DFT results

We ran r²SCAN on neutral Ti on the Cr site (Ti$_{\mathrm{Cr}}$) (next to 3 C and 3 N) in Ti$_4$Cr$_2$C$_3$N$_3$ [P3m1] (48-atom cell, from the pure elements) and found that its formation energy is -2.21 eV. We ran PBEsol on a neutral vacant Hf site (Va$_{\mathrm{Hf}}$) (site 2 of 4) in Hf$_7$C$_3$ [R$\bar{3}$m] (30-atom cell, Hf-rich) and found that its formation energy is 8.00 eV. We ran r²SCAN on a neutral vacant Ga site (Va$_{\mathrm{Ga}}$) in MnIrPtGa [I$\bar{4}$m2] (32-atom cell, from the pure elements) and found that its formation energy is 2.64 eV. We ran vdW-DF-cx on a neutral vacant P site (Va$_{\mathrm{P}}$) in Al$_5$NP$_4$ [I$\bar{4}$] (30-atom cell, from the pure elements) (remark: doubtful: it includes the strain energy of another functional's geometry) and found that its formation energy is 3.56 eV. When neutral Fe on the Mn site (Fe$_{\mathrm{Mn}}$) in MnFeGa [I4mm] (27-atom cell, from the pure elements) is calculated with PET-OMat-S (machine-learned potential), the formation energy is 0.13 eV. We ran PET-OMat-S (machine-learned potential) on a neutral vacant Ba site (Va$_{\mathrm{Ba}}$) in Ba$_2$LaNbO$_6$ [R$\bar{3}$] (30-atom cell, from the pure elements) and found that its formation energy is 7.25 eV. When neutral Ga on the La site (Ga$_{\mathrm{La}}$) (14-fold site) in La$_5$Ga$_2$Sn [I4/mcm] (32-atom cell, from the pure elements) is calculated with PBEsol, the formation energy is 0.19 eV. When a neutral vacant S site (Va$_{\mathrm{S}}$) (site 1 of 8) in Cd$_3$HgS$_4$ [P1] (32-atom cell, from the pure elements) is calculated with PBEsol, the formation energy is 1.89 eV. When a neutral vacant Pd site (Va$_{\mathrm{Pd}}$) (site 3 of 4) in MnPd$_9$Ga$_2$ [P4/mmm] (48-atom cell, from the pure elements) is calculated with PBEsol (remark: not the ground state), the formation energy is 1.23 eV. We ran HSE06 on a neutral vacant Hg site (Va$_{\mathrm{Hg}}$) (site 2 of 2) in Hg$_2$Zn$_4$S$_5$Se [P3m1] (36-atom cell, from the pure elements) (remark: doubtful: it includes the strain energy of another functional's geometry) and found that its formation energy is 3.23 eV. We ran PET-MAD-S 1.6 (machine-learned potential) on neutral Si on the Ge site (Si$_{\mathrm{Ge}}$) (site 8 of 8) in SnGe$_8$Si$_3$ [Pm] (24-atom cell, from the pure elements) and found that its formation energy is 0.02 eV. We ran LDA on a neutral native Sb interstitial (Sb$_{\mathrm{i}}$) in Al$_8$P$_6$AsSb [Amm2] (32-atom cell, from the pure elements) (remark: doubtful: it includes the strain energy of another functional's geometry) and found that its formation energy is 3.38 eV.